Compound	Case	Functional	Remark	Result
clean AlN(0001)-(2×2) surface with Al adatoms	reaction SiH4(g) → SiH3* + H* (dissociative adsorption; SiH3 goes to the Al adatom and H to the Al rest atom) at an adatom and the nearest rest atom (bare Al and bare Al), periodic cell with a 1.00 nm² cross section	rev-vdW-DF2//r2SCAN+rVV10	not checked against measurements; other bonds change too; the product isn't quite the equation's	energy of reaction from isolated reactants to product -1.49 eV
loss of one H atom from adsorbed CH₃NHC to the Rh(111) surface, leaving CH₃NC* and H*	-	RPBE//rev-vdW-DF2	not checked against measurements	reaction energy with each species adsorbed separately 0.31 eV
Mo(NH₂)F₂(ad) → Mo(NH₂)F(ad) + F(ad) on β-Mo₂N(001) (Mo/N-terminated)	-	r2SCAN+rVV10//rev-vdW-DF2	this method puts whole depositions too far uphill	reaction energy with each species adsorbed separately 0.10 eV
clean copper (111) surface	reaction Ru(tmm)(CO)3 → Ru(tmm)(CO)2* + CO* (Ru(tmm)(CO)3 = tricarbonyl(trimethylenemethane)ruthenium) at a full inhibitor layer of pivalic acid (bound by tBuCOOH → C5H9O2* + ½ H2; 3.4 per nm²), less one molecule per cell,, lateral cell area: 1.48 nm²	optB88-vdW//r2SCAN+rVV10	not checked against measurements; the inhibitors move aside, over an unknown barrier	ΔE, separated reactants → adsorbed products -0.77 eV
amorphous Si₃N₄ with NH₂ and NH surface densities of 4.3 and 4.3 nm⁻²	etch step (*N)2(*NH)Si(NH2) + HF(g) + HF(g) → (*N)(*NH)SiF(NH2) + *NH + HF(g) (HF breaking the Si-N back bond (to *N), with a second HF as the proton's relay), scission of the 1.81 Å bond at the Si with starting Si-N bonds of 1.71, 1.71, 1.81 and 1.85 Å, in-plane cell area 1.16 nm²	rev-vdW-DF2//r2SCAN+rVV10	not checked against measurements; one patch of a glass that a learned potential made; one site of one small amorphous model; the surface is metastable, as it has a lower form	energy of the separated products relative to the separated reactants for the best site found -1.97 eV
the reaction Ru(C2H4)* → Ru* + C2H4* on Ru(0001)	-	optB88-vdW//rev-vdW-DF2	this method puts whole depositions too far uphill	reaction energy with each species adsorbed separately -0.02 eV
amorphous SiO₂ with 4.1 OH per 100 Å² of surface	reaction [C5H12O2Si]H* + RuO4 → [C5H12O2Si]ORuO2(OH)* at a full inhibitor layer of trimethoxy(propyl)silane (bound by Si(nPr)(OMe)3 + H* → SiC5H13O2* + CH4O; 2.8 per nm²), lateral cell area: 1.45 nm²	r2SCAN+rVV10	not checked against measurements; one patch of a glass that a learned potential made; the slab has a lower form	ΔE, separated reactants → adsorbed products -1.18 eV
reaction of adsorbed SiN(CH₃)₂ with adsorbed H to give adsorbed HN(CH₃)₂ and adsorbed Si on the Si-terminated (111) surface of NiSi₂	-	r2SCAN+rVV10//rev-vdW-DF2	not checked against measurements	reaction energy with each species adsorbed separately 0.13 eV